Calculated properties

formula	space group	case	measured	method	result
La3Mg3Ni2Ga	P-62m	(0001) surface, no spin	-	PBEsol	surface energy σ 1.00 J m⁻²
InOF	No. 59	-	InOF (Fddd): density 6.6 g/cm³	optB86b-vdW	crystal density 6.28 g cm⁻³